Simulation summary

Hf2Mo4CN5 in C2, neutral carbon-on-nitrogen antisite defect (C_N) (site 2 of 3), 36-atom cell by r²SCAN => average DOS within approximately ±0.4 eV of the Fermi level 0.337 states/eV per atom
Ti3FeRh2(110) in P4/mmm, 4.1 Å film by r2SCAN+rVV10 => electron work function 4.33 eV
Na2AgCl3 in C2/m by LDA => average volume per atom 20.1 Å³ per atom
AuSn2Sb in R-3m by EV93 => average DOS within approximately ±0.4 eV of the Fermi level 0.445 states/eV per atom
Mn2CoAl in P4mm, nickel substitutional on cobalt (Ni_Co), 1 in 8 by r²SCAN => energy of substitution -0.34 eV
Ta4IrCo(101) in P4/mcc, 9.8 Å film by optB86b-vdW (remark: doubtful: it includes the strain energy of another functional's geometry) => surface energy per unit area 2.94 J/m^2
MnCr2TaO8(010) in Cmmm, 9.6 Å film by r²SCAN (remark: not the ground state) => mean nearest-neighbour distance 1.889 Å, slab thickness between the outermost nuclei 8.844 Å, smallest interatomic separation 1.844 Å
RuCo2Ni2 in C2/m by PBEsol => average DOS within approximately ±0.2 eV of the Fermi level 1.392 states/eV per atom, spin polarization near EF -21.96 %, VRH shear modulus G 119.7 GPa, E_VRH 308.6 GPa, largest atomic spin magnetic moment 1.523 μ_B, VRH Poisson's ratio 0.290
dihafnium silicide (Hf2Si) in I4/mcm, (100) slab, 9.8 Å film by HISS => average DOS within approximately ±0.2 eV of the Fermi level 0.468 states/eV per atom
K2MgH4(001) in I4/mmm, 13.4 Å film by PBEsol+D3(BJ) => valence band maximum below the vacuum level 3.59 eV
V4Pd(010) in Fmmm, 8.5 Å film by PBEsol => calculated band-gap energy 0.00 eV
Co3Pd(10-10) in P63/mmc, 8.9 Å film by HSE06 (remark: doubtful: the result may owe much to the strain of another method's geometry) => largest atomic spin magnetic moment 2.207 μ_B